{"formula": "CePtSn", "sg": "Pnma", "xc": "r2SCAN meta-GGA", "V_zz(Pt) [×10²¹ V/m²]": 13.6, "electric field gradient asymmetry η at the platinum nucleus": 0.47}
{"formula": "orthorhombic Ni5Ir2Zn", "sg": "Fmm2, #42", "xc": "r2SCAN meta-GGA", "V_zz(Ir) [×10²¹ V/m²]": -4.22, "electric field gradient asymmetry η at the iridium nucleus": 0.32, "absolute value of eQV_zz/h at the iridium nucleus [MHz]": 83.3, "maximum iridium nuclear quadrupole resonance (NQR) frequency [MHz]": 42.3}
{"formula": "tetragonal La9YIn2", "sg": "P4/mmm, #123", "xc": "r2SCAN meta-GGA", "V_zz(Y) [×10²¹ V/m²]": -1.54, "V_zz(In) [×10²¹ V/m²]": 0.96, "absolute value of eQV_zz/h at the indium nucleus [MHz]": 18.0, "maximum indium nuclear quadrupole resonance (NQR) frequency [MHz]": 2.99}
{"formula": "Sr2IrNbO6", "sg": "P21/m", "xc": "r2SCAN meta-GGA", "V_zz(Ir) [×10²¹ V/m²]": 6.10, "electric field gradient asymmetry η at the iridium nucleus": 0.50, "absolute value of eQV_zz/h at the iridium nucleus [MHz]": 120, "maximum iridium nuclear quadrupole resonance (NQR) frequency [MHz]": 62.6}
{"formula": "orthorhombic Sc2Ir2Zn", "sg": "Immm, #71", "xc": "r2SCAN meta-GGA", "V_zz(Ir) [×10²¹ V/m²]": -41.1, "electric field gradient asymmetry η at the iridium nucleus": 0.70}
{"formula": "monoclinic Au2P2Se6", "sg": "C2/m, #12", "xc": "r²SCAN+rVV10", "V_zz(Au) [×10²¹ V/m²]": 12.9, "electric field gradient asymmetry η at the gold nucleus": 0.11, "absolute value of eQV_zz/h at the gold nucleus [MHz]": 170, "maximum gold nuclear quadrupole resonance (NQR) frequency [MHz]": 85.2}
{"formula": "rhombohedral CaPd4AuSn2", "sg": "R-3m, #166", "xc": "r2SCAN meta-GGA", "V_zz(Au) [×10²¹ V/m²]": -4.06, "electric field gradient asymmetry η at the gold nucleus": 0.00}
{"formula": "ZrPt2Ag", "sg": "P4/mmm", "xc": "r2SCAN meta-GGA", "V_zz(Pt) [×10²¹ V/m²]": -16.7, "electric field gradient asymmetry η at the platinum nucleus": 0.00}
{"formula": "monoclinic Ir2O2F3", "sg": "C2/c, #15", "xc": "r2SCAN meta-GGA", "V_zz(Ir) [×10²¹ V/m²]": 6.89, "electric field gradient asymmetry η at the iridium nucleus": 0.72, "absolute value of eQV_zz/h at the iridium nucleus [MHz]": 136, "maximum iridium nuclear quadrupole resonance (NQR) frequency [MHz]": 73.6}
{"formula": "rhombohedral AuSn2P", "sg": "R-3m, #166", "xc": "r2SCAN meta-GGA", "V_zz(Au) [×10²¹ V/m²]": -11.9, "electric field gradient asymmetry η at the gold nucleus": 0.00, "absolute value of eQV_zz/h at the gold nucleus [MHz]": 157, "maximum gold nuclear quadrupole resonance (NQR) frequency [MHz]": 78.6}
{"formula": "tetragonal ScNiIr2B", "sg": "P4/mmm, #123", "xc": "r2SCAN meta-GGA", "V_zz(Ir) [×10²¹ V/m²]": -19.1, "electric field gradient asymmetry η at the iridium nucleus": 0.65, "absolute value of eQV_zz/h at the iridium nucleus [MHz]": 377, "maximum iridium nuclear quadrupole resonance (NQR) frequency [MHz]": 201}
{"formula": "BaSr4Zn", "sg": "P4/mmm", "xc": "r2SCAN meta-GGA", "V_zz(Ba) [×10²¹ V/m²]": -5.63, "absolute value of eQV_zz/h at the barium nucleus [MHz]": 32.1, "maximum barium nuclear quadrupole resonance (NQR) frequency [MHz]": 16.1, "V_zz(Zn) [×10²¹ V/m²]": 0.31, "absolute value of eQV_zz/h at the zinc nucleus [MHz]": 0.921, "maximum zinc nuclear quadrupole resonance (NQR) frequency [MHz]": 0.276}
{"formula": "monoclinic KNaHgSe2", "sg": "P2/c, #13", "xc": "r²SCAN+rVV10", "V_zz(Hg) [×10²¹ V/m²]": -72.0, "electric field gradient asymmetry η at the mercury nucleus": 0.07, "absolute value of eQV_zz/h at the mercury nucleus [MHz]": 674, "maximum mercury nuclear quadrupole resonance (NQR) frequency [MHz]": 337}
{"formula": "hexagonal Y3RhIr2In3", "sg": "P-62m, #189", "xc": "r2SCAN meta-GGA", "V_zz(Ir) [×10²¹ V/m²]": 28.3, "electric field gradient asymmetry η at the iridium nucleus": 0.00}
{"formula": "tetragonal Ba2IrAgN", "sg": "P4/mmm, #123", "xc": "r²SCAN+rVV10", "V_zz(Ir) [×10²¹ V/m²]": -58.0, "electric field gradient asymmetry η at the iridium nucleus": 0.00}
{"formula": "monoclinic Sr4AuIn", "sg": "C2/c, #15", "xc": "r2SCAN meta-GGA", "V_zz(Au) [×10²¹ V/m²]": 14.6, "electric field gradient asymmetry η at the gold nucleus": 0.27, "absolute value of eQV_zz/h at the gold nucleus [MHz]": 194, "maximum gold nuclear quadrupole resonance (NQR) frequency [MHz]": 98.0}
{"formula": "tetragonal Ca4Au2N", "sg": "I4/mmm, #139", "xc": "r2SCAN meta-GGA", "V_zz(Au) [×10²¹ V/m²]": 7.68, "electric field gradient asymmetry η at the gold nucleus": 0.00, "absolute value of eQV_zz/h at the gold nucleus [MHz]": 102, "maximum gold nuclear quadrupole resonance (NQR) frequency [MHz]": 50.8}
{"formula": "Ba3Pt2Bi7", "sg": "P2/m", "xc": "r²SCAN+rVV10", "V_zz(Pt) [×10²¹ V/m²]": -6.96, "electric field gradient asymmetry η at the platinum nucleus": 0.54}
{"formula": "monoclinic MnIrSb6", "sg": "C2/m, #12", "xc": "r²SCAN+rVV10", "V_zz(Mn) [×10²¹ V/m²]": -0.62, "V_zz(Ir) [×10²¹ V/m²]": -2.72, "electric field gradient asymmetry η at the iridium nucleus": 0.77}
{"formula": "orthorhombic Nb2PdPt", "sg": "Cmmm, #65", "xc": "r2SCAN meta-GGA", "V_zz(Pt) [×10²¹ V/m²]": -9.69, "electric field gradient asymmetry η at the platinum nucleus": 0.33}
{"formula": "tetragonal La4Mg3Co", "sg": "P4/mmm, #123", "xc": "r2SCAN meta-GGA", "V_zz(Co) [×10²¹ V/m²]": -1.21, "electric field gradient asymmetry η at the cobalt nucleus": 0.00, "absolute value of eQV_zz/h at the cobalt nucleus [MHz]": 12.2, "maximum cobalt nuclear quadrupole resonance (NQR) frequency [MHz]": 2.62}
{"formula": "hexagonal Mg3PtIn3Ge2", "sg": "P-62m, #189", "xc": "r2SCAN meta-GGA", "V_zz(Pt) [×10²¹ V/m²]": 12.8, "electric field gradient asymmetry η at the platinum nucleus": 0.00}
{"formula": "rhombohedral PbHgF6", "sg": "R-3, #148", "xc": "r2SCAN meta-GGA", "V_zz(Hg) [×10²¹ V/m²]": -6.08, "electric field gradient asymmetry η at the mercury nucleus": 0.00, "absolute value of eQV_zz/h at the mercury nucleus [MHz]": 56.9, "maximum mercury nuclear quadrupole resonance (NQR) frequency [MHz]": 28.4}
{"formula": "RbAuH2F8", "sg": "C2/m", "xc": "r²SCAN+rVV10", "V_zz(Au) [×10²¹ V/m²]": 2.73, "electric field gradient asymmetry η at the gold nucleus": 0.59}
{"formula": "triclinic CrNi4Pt7", "sg": "P-1, #2", "xc": "r2SCAN meta-GGA", "V_zz(Cr) [×10²¹ V/m²]": -0.67}
{"formula": "Ba2MgAgAu", "sg": "P4/nmm", "xc": "r2SCAN meta-GGA", "V_zz(Au) [×10²¹ V/m²]": 3.17, "electric field gradient asymmetry η at the gold nucleus": 0.00, "absolute value of eQV_zz/h at the gold nucleus [MHz]": 42.0, "maximum gold nuclear quadrupole resonance (NQR) frequency [MHz]": 21.0}
{"formula": "orthorhombic La2GdMg3Ir2Pd", "sg": "Amm2, #38", "xc": "r2SCAN meta-GGA", "V_zz(Ir) [×10²¹ V/m²]": 17.3, "electric field gradient asymmetry η at the iridium nucleus": 0.36, "absolute value of eQV_zz/h at the iridium nucleus [MHz]": 342, "maximum iridium nuclear quadrupole resonance (NQR) frequency [MHz]": 175}
{"formula": "monoclinic TiNbAu", "sg": "P21/m, #11", "xc": "r2SCAN meta-GGA", "V_zz(Au) [×10²¹ V/m²]": 14.0, "electric field gradient asymmetry η at the gold nucleus": 0.04, "absolute value of eQV_zz/h at the gold nucleus [MHz]": 186, "maximum gold nuclear quadrupole resonance (NQR) frequency [MHz]": 92.9}
{"formula": "monoclinic ordered K0.5Na1.5AuAs", "sg": "Pm, #6", "xc": "r2SCAN meta-GGA", "V_zz(Au) [×10²¹ V/m²]": -47.0, "electric field gradient asymmetry η at the gold nucleus": 0.44}
{"formula": "monoclinic FeNi6Pt2", "sg": "C2/m, #12", "xc": "r2SCAN meta-GGA", "V_zz(Pt) [×10²¹ V/m²]": -5.43, "electric field gradient asymmetry η at the platinum nucleus": 0.27}
{"formula": "orthorhombic ordered Hf0.5Ti0.5Pt", "sg": "Amm2, #38", "xc": "r2SCAN meta-GGA", "V_zz(Hf) [×10²¹ V/m²]": 1.99, "electric field gradient asymmetry η at the hafnium nucleus": 0.03, "absolute value of eQV_zz/h at the hafnium nucleus [MHz]": 162, "maximum hafnium nuclear quadrupole resonance (NQR) frequency [MHz]": 34.8}
{"formula": "orthorhombic Sr5Pt2Ag2", "sg": "Cmce, #64", "xc": "r2SCAN meta-GGA", "V_zz(Pt) [×10²¹ V/m²]": -16.2, "electric field gradient asymmetry η at the platinum nucleus": 0.14}